Simulation summary

non-crystalline In–Ga–Zn oxide with [In]:[Ga]:[Zn] = 1:3:2, O atom (bonded to 1 In and 2 Ga at 1.85 to 2.21 Å), sample 2, generated by quenching, no defect introduced
functional: HSE06 on r²SCAN geometries
remark: such values missed their lab check; a learned potential made the glass
quadrupole coupling C_Q of ¹⁷O: 5.62 MHz

WSi2, [1-11]-oriented step edge on the (110) face, C11b structure, unreconstructed, one layer high, from the vicinal (3 2 -1) surface with terraces 9.8 Å wide, third lowest-energy edge termination in PBEsol at midway chemical potentials, whose least coordinated atom is W with 5 neighbours, with 1 fewer Si atom per period than the crystal and its terraces would have
functional: LDA on rescaled PBEsol geometries
remark: the same calculation in r2SCAN+rVV10 missed its lab check
step formation energy per period (chemical potentials midway between the pure elements' limits): 1964 meV
step formation energy per length (chemical potentials midway between the pure elements' limits): 436.1 meV/Å
step formation energy per period (W-rich, at pure W's chemical potential): 1639 meV
step formation energy per period (Si-rich, at pure Si's chemical potential): 2288 meV